initially bare amorphous HfO2, then modified (added HCl: 10.0 per nm²), recoil ejection of HCl from the surface, kick along the outward normal to the group HCl as a whole, which has no covalent bonds to the surface and whose Cl lies 1.31 Å below the highest atom, 1.19 nm² cell at 0 K, one trajectory after a recoil of 0.4014 eV; r²SCAN molecular dynamics (remark: may be off, as the trajectory didn't conserve energy well; a learned potential made the glass); sphere-integrated magnetic moment on the HCl fragment after 35.8 fs: 0.00 μB; sphere-integrated magnetic moment on the HCl fragment after 74.8 fs: 0.00 μB; sphere-integrated magnetic moment on the HCl fragment after 119.8 fs: 0.00 μB; sphere-integrated magnetic moment on the HCl fragment after 169.3 fs: 0.00 μB; sphere-integrated magnetic moment on the HCl fragment after 224.8 fs: 0.00 μB; sphere-integrated magnetic moment on the HCl fragment after 286.3 fs: 0.00 μB
OH-terminated a-SiO₂, reconstructed, then dosed with HCl at 0.7 nm⁻², recoil ejection of HCl from the surface, HCl given 0.5007 eV along the outward surface normal as one unit, without covalent bonds to the substrate, Cl 0.22 Å beneath the top atom, 1.45 nm² cell, T = 0 K, one MD run; r²SCAN molecular dynamics (remark: a learned potential made the glass); sphere-integrated magnetic moment on the HCl fragment after 31.3 fs: 0.00 μB; sphere-integrated magnetic moment on the HCl fragment after 64.3 fs: 0.00 μB; sphere-integrated magnetic moment on the HCl fragment after 100.3 fs: 0.00 μB; sphere-integrated magnetic moment on the HCl fragment after 142.3 fs: 0.00 μB; sphere-integrated magnetic moment on the HCl fragment after 191.8 fs: 0.00 μB